Calculated properties

gaseous ZrCl3(NEtMe), name: trichloro(ethylmethylamido)zirconium | binary-encounter-Bethe (BEB) theory on Hartree-Fock orbitals with an ωB97M-V threshold (remark: not checked against measurements; Hartree-Fock's electronic state may differ from DFT's) | peak electron-impact TICS 22.3 Å² | energy of the electron-impact ionisation cross-section maximum 75 eV
gaseous ReF6, name: rhenium hexafluoride | binary-encounter-Bethe (BEB) theory on Hartree-Fock orbitals with an ωB97M-V threshold (remark: not checked against measurements; Hartree-Fock's electronic state may differ from DFT's) | peak electron-impact TICS 8.66 Å² | energy of the electron-impact ionisation cross-section maximum 130 eV
gaseous GaMe(OMe), name: methoxo(methyl)gallium | binary-encounter-Bethe (BEB) theory on Hartree-Fock orbitals with an ωB97M-V threshold (remark: not checked against measurements) | peak electron-impact TICS 10.4 Å² | energy of the electron-impact ionisation cross-section maximum 78 eV
gaseous SbHMe, name: hydrido(methyl)antimony | binary-encounter-Bethe (BEB) theory on Hartree-Fock orbitals with an ωB97M-V threshold (remark: not checked against measurements) | peak electron-impact TICS 8.47 Å² | energy of the electron-impact ionisation cross-section maximum 57 eV
gaseous H2O, name: water | binary-encounter-Bethe (BEB) theory on Hartree-Fock orbitals with an ωB97M-V threshold | peak electron-impact TICS 2.36 Å²
gaseous AsH2(SMe), name: (methanethiolato)arsine | binary-encounter-Bethe (BEB) theory on Hartree-Fock orbitals with an ωB97M-V threshold (remark: not checked against measurements) | peak electron-impact TICS 11.5 Å² | energy of the electron-impact ionisation cross-section maximum 62 eV
gaseous BrF4, name: bromine tetrafluoride | binary-encounter-Bethe (BEB) theory on Hartree-Fock orbitals with an ωB97M-V threshold (remark: not checked against measurements) | peak electron-impact TICS 6.72 Å² | energy of the electron-impact ionisation cross-section maximum 119 eV
gaseous ZrF(OH)3, name: fluorotrihydroxozirconium | binary-encounter-Bethe (BEB) theory on Hartree-Fock orbitals with an ωB97M-V threshold (remark: not checked against measurements; Hartree-Fock's electronic state may differ from DFT's) | peak electron-impact TICS 9.79 Å² | energy of the electron-impact ionisation cross-section maximum 100 eV
gaseous Rh(NH2), name: amidorhodium | binary-encounter-Bethe (BEB) theory on Hartree-Fock orbitals with an ωB97M-V threshold (remark: not checked against measurements; Hartree-Fock's electronic state may differ from DFT's) | peak electron-impact TICS 9.26 Å² | energy of the electron-impact ionisation cross-section maximum 74 eV
gaseous Ga(vinyl)2, name: divinylgallium | binary-encounter-Bethe (BEB) theory on Hartree-Fock orbitals with an ωB97M-V threshold (remark: not checked against measurements) | peak electron-impact TICS 13.1 Å² | energy of the electron-impact ionisation cross-section maximum 70 eV
gaseous AgCl(CNMe), name: chloro(methyl isocyanide)silver | binary-encounter-Bethe (BEB) theory on Hartree-Fock orbitals with an ωB97M-V threshold (remark: not checked against measurements; Hartree-Fock's electronic state may differ from DFT's) | peak electron-impact TICS 14.4 Å² | energy of the electron-impact ionisation cross-section maximum 78 eV
gaseous Co(O)H, name: hydridooxocobalt | binary-encounter-Bethe (BEB) theory on Hartree-Fock orbitals with an ωB97M-V threshold (remark: not checked against measurements; Hartree-Fock's electronic state may differ from DFT's) | peak electron-impact TICS 4.64 Å² | energy of the electron-impact ionisation cross-section maximum 94 eV
gaseous Hdmap, name: 1-dimethylamino-2-propanol | binary-encounter-Bethe (BEB) theory on Hartree-Fock orbitals with an ωB97M-V threshold | peak electron-impact TICS 16.7 Å²
gaseous ZnMe(GeH3), name: (germyl)(methyl)zinc | binary-encounter-Bethe (BEB) theory on Hartree-Fock orbitals with an ωB97M-V threshold (remark: not checked against measurements) | peak electron-impact TICS 10.7 Å² | energy of the electron-impact ionisation cross-section maximum 66 eV
gaseous PH2(OEt), name: ethoxyphosphine | binary-encounter-Bethe (BEB) theory on Hartree-Fock orbitals with an ωB97M-V threshold (remark: not checked against measurements) | peak electron-impact TICS 10.6 Å² | energy of the electron-impact ionisation cross-section maximum 76 eV
gaseous AlMe(NCO), name: (isocyanato)(methyl)aluminium | binary-encounter-Bethe (BEB) theory on Hartree-Fock orbitals with an ωB97M-V threshold (remark: not checked against measurements) | peak electron-impact TICS 10.0 Å² | energy of the electron-impact ionisation cross-section maximum 75 eV
gaseous ReO3H, name: hydridotrioxorhenium | binary-encounter-Bethe (BEB) theory on Hartree-Fock orbitals with an ωB97M-V threshold (remark: not checked against measurements; Hartree-Fock's electronic state may differ from DFT's) | peak electron-impact TICS 7.63 Å² | energy of the electron-impact ionisation cross-section maximum 99 eV
gaseous ZnS, name: zinc monosulfide | binary-encounter-Bethe (BEB) theory on Hartree-Fock orbitals with an ωB97M-V threshold (remark: not checked against measurements) | peak electron-impact TICS 8.22 Å² | energy of the electron-impact ionisation cross-section maximum 54 eV
gaseous SeOF4, name: tetrafluorooxoselenium | binary-encounter-Bethe (BEB) theory on Hartree-Fock orbitals with an ωB97M-V threshold (remark: not checked against measurements) | peak electron-impact TICS 7.35 Å² | energy of the electron-impact ionisation cross-section maximum 121 eV
gaseous GeHF2, name: difluorogermyl radical | binary-encounter-Bethe (BEB) theory on Hartree-Fock orbitals with an ωB97M-V threshold | peak electron-impact TICS 4.96 Å²
gaseous NsBu2, name: di-sec-butylaminyl radical | binary-encounter-Bethe (BEB) theory on Hartree-Fock orbitals with an ωB97M-V threshold | peak electron-impact TICS 22.6 Å²
gaseous GeH2(SiH3), name: dihydrido(silyl)germanium | binary-encounter-Bethe (BEB) theory on Hartree-Fock orbitals with an ωB97M-V threshold (remark: not checked against measurements) | peak electron-impact TICS 9.08 Å² | energy of the electron-impact ionisation cross-section maximum 56 eV
gaseous Sn(NMe2)3, name: tris(dimethylamido)tin | binary-encounter-Bethe (BEB) theory on Hartree-Fock orbitals with an ωB97M-V threshold (remark: not checked against measurements) | peak electron-impact TICS 27.1 Å² | energy of the electron-impact ionisation cross-section maximum 74 eV
gaseous GeHBr3, name: tribromogermane | binary-encounter-Bethe (BEB) theory on Hartree-Fock orbitals with an ωB97M-V threshold (remark: not checked against measurements) | peak electron-impact TICS 14.7 Å² | energy of the electron-impact ionisation cross-section maximum 62 eV